DFT results

TiNb2N3 in I4/mmm, +2% uniaxial strain along [110], other dimensions held
functional: DFT-PBE
mean NN distance: 2.150 Å
shortest N–neighbor distance in the first coordination shell: 2.114 Å
distance from N to its farthest first-shell neighbor: 2.233 Å

WCo3PtNi3 in P-4m2, +2% uniaxial strain along [110], other dimensions held
functional: DFT-r2SCAN
mean NN distance: 2.547 Å
shortest W–neighbor distance in the first coordination shell: 2.535 Å
distance from W to its farthest first-shell neighbor: 2.633 Å

Be4CuAl in F-43m, -4.5% biaxial strain in the (110) plane, other dimensions held
functional: DFT-PBE
mean NN distance: 2.195 Å
shortest Cu–neighbor distance in the first coordination shell: 2.419 Å
distance from Cu to its farthest first-shell neighbor: 2.617 Å

K2TaNbO6 in P4/mmm, +3% shear strain between [110] and [001]
functional: DFT-PBEsol
mean NN distance: 2.151 Å
shortest Nb–neighbor distance in the first coordination shell: 1.992 Å
distance from Nb to its farthest first-shell neighbor: 1.993 Å

TlGaTe2, freestanding sheet, -0.75% in-plane uniaxial strain perpendicular to the shortest lattice vector
functional: DFT-PBEsol
mean NN distance: 2.690 Å
thickness between the outermost atoms: 5.341 Å
shortest Te–neighbor distance in the first coordination shell: 2.700 Å
distance from Te to its farthest first-shell neighbor: 2.849 Å
lateral strain ε_lat (in-plane): 0.190 %

InSbO2Se2 in No. 65, at the lattice parameters of InSbO2S2
functional: DFT-PBE
mean NN distance: 2.248 Å
mean bond length between the Se site and its 2 nearest neighbours: 2.550 Å

Sr2TiNbO6 in No. 123, uniaxial [100] strain of +1.6%, laterally clamped
functional: DFT-PBE
mean NN distance: 2.156 Å
shortest Ti–neighbor distance in the first coordination shell: 1.994 Å
distance from Ti to its farthest first-shell neighbor: 2.036 Å

BeSiCSe, freestanding sheet, at the lattice parameters of BeSiCTe
functional: DFT-PBE
mean NN distance: 1.989 Å
thickness between the outermost atoms: 3.224 Å
mean bond length between the Se site and its 3 nearest neighbours: 2.444 Å

TiTa3Co8 in P3m1, +1.5% uniaxial strain along [0001], other dimensions held
functional: DFT (LDA)
mean NN distance: 2.448 Å
shortest Co–neighbor distance in the first coordination shell: 2.304 Å
distance from Co to its farthest first-shell neighbor: 2.356 Å

PtPb4 in No. 125, ε_biax = -2.25% in the (100) plane, all other strains zero
functional: DFT-PBEsol
mean NN distance: 2.863 Å
shortest Pb–neighbor distance in the first coordination shell: 2.863 Å
distance from Pb to its farthest first-shell neighbor: 3.721 Å

Ba2Fe4S3Se3 in No. 38, +4.5% [010]/[001] shear strain
functional: DFT-PBEsol
remark: doubtful
mean NN distance: 2.359 Å
shortest S–neighbor distance in the first coordination shell: 2.138 Å
distance from S to its farthest first-shell neighbor: 2.156 Å

CoNi3Si8 in C2/m, +2% biaxial strain in the (100) plane, other dimensions held
functional: DFT-PBEsol
mean NN distance: 2.325 Å
shortest Ni–neighbor distance in the first coordination shell: 2.318 Å
distance from Ni to its farthest first-shell neighbor: 2.375 Å

In2Sb2SeTe5, sheet, on the lattice of Bi2Sb2SeTe5
functional: DFT-PBEsol
mean NN distance: 2.903 Å
thickness between the outermost atoms: 7.080 Å
mean bond length between the In site and its 6 nearest neighbours: 2.971 Å

MnCr2O4 in No. 109, ε_biax = +3% in the (100) plane, all other strains zero
functional: DFT-PBEsol
mean NN distance: 2.015 Å
shortest Cr–neighbor distance in the first coordination shell: 2.006 Å
distance from Cr to its farthest first-shell neighbor: 2.029 Å

Sc2GeSiO7 in No. 8, at the lattice parameters of In2GeSiO7
functional: DFT-PBEsol
mean NN distance: 1.779 Å
mean bond length between the Sc site and its 6 nearest neighbours: 2.147 Å

TiRuIrAl in No. 99, uniaxial [110] strain of +2%, laterally clamped
functional: DFT-PBEsol
mean NN distance: 2.602 Å
shortest Al–neighbor distance in the first coordination shell: 2.608 Å
distance from Al to its farthest first-shell neighbor: 3.071 Å

Mg2CdZnS4 in No. 156, at the lattice parameters of Mg2CdZnSe4
functional: DFT-PBEsol
mean NN distance: 2.521 Å
mean bond length between the S site and its 4 nearest neighbours: 2.557 Å

ordered Zr0.25Ti0.75O2 in No. 8, ε_biax = +3% in the (010) plane, all other strains zero
functional: DFT-PBEsol
mean NN distance: 1.932 Å
shortest Ti–neighbor distance in the first coordination shell: 1.843 Å
distance from Ti to its farthest first-shell neighbor: 2.252 Å

Bi2RuFeO6 in No. 146, ε_biax = -4.5% in the (0001) plane, all other strains zero
functional: DFT-PBE
mean NN distance: 2.037 Å
shortest Fe–neighbor distance in the first coordination shell: 1.936 Å
distance from Fe to its farthest first-shell neighbor: 2.049 Å

RuFe2Ni in No. 123, at the lattice parameters of RuFe2Pt
functional: DFT-PBEsol
mean NN distance: 2.552 Å
mean bond length between the Ni site and its 14 nearest neighbours: 2.719 Å

ordered Sn0.0625Ge0.0625Si0.875 in No. 111, ε_biax = +1.6% in the (001) plane, all other strains zero
functional: DFT-PBE
mean NN distance: 2.417 Å
shortest Si–neighbor distance in the first coordination shell: 2.396 Å
distance from Si to its farthest first-shell neighbor: 2.573 Å

SnCuO2, freestanding sheet, +4.5% in-plane uniaxial strain perpendicular to the shortest lattice vector
functional: DFT-PBE
mean NN distance: 2.029 Å
thickness between the outermost atoms: 1.500 Å
shortest O–neighbor distance in the first coordination shell: 1.924 Å
distance from O to its farthest first-shell neighbor: 2.028 Å
lateral strain ε_lat (in-plane): -2.208 %

zhangpeishanite (BaFCl), at the lattice parameters of BaFBr
functional: DFT-PBEsol
mean NN distance: 2.889 Å
mean bond length between the Cl site and its 9 nearest neighbours: 3.368 Å

ordered Hf0.75Ti0.25S2, freestanding sheet, both in-plane lattice constants changed by +2%
functional: DFT-PBEsol
mean NN distance: 2.494 Å
thickness between the outermost atoms: 2.889 Å
shortest Hf–neighbor distance in the first coordination shell: 2.517 Å
distance from Hf to its farthest first-shell neighbor: 2.557 Å

PtCu2NiSi4 in Pm, on the lattice of PtPd2NiSi4
functional: DFT-PBE
mean NN distance: 2.393 Å
mean bond length between the Cu site and its 10 nearest neighbours: 2.639 Å

CuSn in P63/mmc, on the lattice of AuSn
functional: DFT-PBEsol
mean NN distance: 2.820 Å
mean bond length between the Cu site and its 8 nearest neighbours: 2.839 Å

ZrZnP in No. 189, at the lattice parameters of ZrCoP
functional: DFT-PBE
mean NN distance: 2.418 Å
mean bond length between the Zn site and its 12 nearest neighbours: 2.698 Å

Ti3Nb2Al3 in No. 193, ε_biax = +1.5% in the (10-10) plane, all other strains zero
functional: DFT-PBEsol
mean NN distance: 2.672 Å
shortest Ti–neighbor distance in the first coordination shell: 2.682 Å
distance from Ti to its farthest first-shell neighbor: 3.349 Å

Au2In6Sn in No. 164, ε_biax = +2.4% in the (0001) plane, all other strains zero
functional: DFT-r2SCAN
mean NN distance: 2.908 Å
shortest Sn–neighbor distance in the first coordination shell: 3.055 Å
distance from Sn to its farthest first-shell neighbor: 3.392 Å

HfZrTi2Ir4Si4 in Pm, +3% shear strain between [100] and [010]
functional: DFT-PBE
mean NN distance: 2.517 Å
shortest Ir–neighbor distance in the first coordination shell: 2.399 Å
distance from Ir to its farthest first-shell neighbor: 2.522 Å

ordered Hf0.5Ti0.5O2 in No. 119, ε_biax = -3% in the (100) plane, all other strains zero
functional: DFT-PBE
mean NN distance: 1.955 Å
shortest Hf–neighbor distance in the first coordination shell: 1.981 Å
distance from Hf to its farthest first-shell neighbor: 2.171 Å

WHfS2Te2 in No. 187, at the lattice parameters of WMoS2Te2
functional: rev-vdW-DF2
mean NN distance: 2.618 Å
mean bond length between the Hf site and its 6 nearest neighbours: 2.516 Å